Computed values

crystal	system	functional	remark	result
glassy Ga2O3	O atom (bonded to 3 Ga; 3.01 Å from the defect) at an O vacancy (charge 0; the missing O was bonded to 3 Ga; nearest metals Ga at 1.4 Å, Ga at 1.5 Å, Ga at 2.8 Å, Ga at 3.2 Å and Ga at 3.3 Å)	DFT (r2SCAN)	such values missed their lab check; a learned potential made the glass	¹⁷O quadrupole coupling constant (C_Q) 4.38 MHz; ηQ 0.52
pristine Rh(111)	Cl atom (in Cl2MoO; bonded to Mo, and to Rh of the surface) of reacted MoOCl4 (split into Cl2MoO (on Rh) and 2 × Cl (on Rh)), 1.01 nm⁻² coverage	RPBE ΔSCF on r2SCAN+rVV10 geometries	its lab check passed, but had no case like this; other products may be lower	Cl 2p3/2 BE (vs. EF, one-point calibration to experiment) 198.76 eV
nitrogen adatom on a single layer of GaS in vacuum, with no substrate	-	hybrid DFT (HSE06)	the same atoms are lower as another defect; such sites, shapes and spins missed their lab check	N height above the top atomic layer in charge state 0 0.28 Å; Bader charge on N (q = 0) -1.24 e; total spin magnetization for charge state -1 0.0 Bohr magnetons; d(N–S) to the nearest neighbour at q = -1 1.58 Å; N height above the top atomic layer in charge state -1 0.54 Å; Bader charge on N (q = -1) -1.50 e
α-cristobalite SiO2(101) with 4.9 single silanols per nm²	band of the torsion of OH bonded to Si (one mode per cell) at the reacting site before the step O-HfCl3* + H2Se → O-HfCl2(SeH)* + HCl (earlier: HfCl4 binds at O-H and loses Cl as HCl), 1.6 nm² cell	HSE06-D3(BJ)	such values missed their lab check in r2SCAN+rVV10	harmonic wavenumber 510 cm-1
amorphous gallium zinc oxide with an atomic Ga:Zn ratio of 1:2	Ga atom (neighbours O at 1.82, 1.86 and 1.90 Å; H at 1.58 Å; nearest metal Ga at 2.96 Å; 1.58 Å from the defect) at an O vacancy holding one H (charge +1; as H on metal; the missing O was bonded to 1 Ga and 2 Zn; nearest metals Ga at 1.7 Å, Zn at 2.0 Å, Zn at 2.1 Å, Ga at 3.0 Å and Zn at 3.4 Å)	HSE06 ΔSCF on r2SCAN geometries	not checked against measurements; a learned potential made the glass; without the cell's charged background, about 0.2 eV higher per unit of positive charge	Ga 2p chemical shift in binding energy, referenced to the average of all Ga sites in the defect-free film 0.44 eV
clean (100) surface of germanium with p(2×2) ordering of buckled dimers	C atom (in CH3O; bonded to 3 H and O) of the adsorbed product of the step MeOH → OMe* + H* (MeOH dissociates at a bond to H), 0.78 nm⁻² coverage	r2SCAN ΔSCF on r2SCAN+rVV10 geometries	the product may have lower forms	EB(C 1s) (adsorbate-free surface E_vac = 0, calibrated to one experimental line) 290.62 eV
amorphous Ga-Zn oxide (Ga:Zn = 5:1)	Ga atom (neighbours O at 1.82, 1.84, 1.89 and 1.90 Å; nearest metal Ga at 3.06 Å; 2.35 Å from the defect) at interstitial H (charge +1; as a hydroxyl; nearest metals Ga at 2.4 Å, Ga at 2.5 Å, Ga at 2.7 Å, Ga at 3.1 Å and Ga at 3.4 Å)	HSE06 ΔSCF on r2SCAN geometries	not checked against measurements; a learned potential made the glass; includes a lasting rearrangement of the glass; without the cell's charged background, about 0.2 eV higher per unit of positive charge	Ga 2p chemical shift in binding energy, referenced to the average of all Ga sites in the defect-free film 0.62 eV
gaseous Pt(MeCp)	name: (methylcyclopentadienyl)platinum	binary-encounter-Bethe (BEB) theory on Hartree-Fock orbitals with an ωB97M-V threshold	not checked against measurements	8 eV total electron ionisation (EI) cross-section 0.319 Å²; 10 eV total electron ionisation (EI) cross-section 1.17 Å²; 12 eV total electron ionisation (EI) cross-section 2.62 Å²